At the DFT (PBEsol) level, Ca substituting for Sr (next to 7 Zn) in Sr4MgZn3 in Pmm2 (1 in 16) shows an electronic density of states near the Fermi level (within about 0.4 eV) of 0.907 states/eV per atom. At the AM05 level, CrSn2 in Fddd (remark: not the ground state) shows an electronic density of states near the Fermi level (within about 0.4 eV) of 0.882 states/eV per atom, a spin polarization near EF of 30.20 % and a largest local magnetic moment (spin contribution) of 2.872 Bohr magnetons. At the r2SCAN meta-GGA level, Pd substituting for Ag in Cr2AgSe4 in I41/amd (1 in 4) shows an electronic density of states near the Fermi level (within about 0.4 eV) of 0.368 states/eV per atom, a spin polarization near EF of 31.52 %, a cell spin magnetic moment of 21.07 Bohr magnetons and a largest local magnetic moment (spin contribution) of 3.117 Bohr magnetons. At the DFT (PBEsol) level, Sr substituting for La (next to 2 As, 1 P and 3 Se) in La8As3PSe4 in R-3m (1 in 16) shows an electronic density of states near the Fermi level (within about 0.4 eV) of 0.394 states/eV per atom.